Simulation summary

PdNb2Se6 (space group C2/m) was studied in r2SCAN+rVV10, where its average volume per atom equals 22 Å3/atom.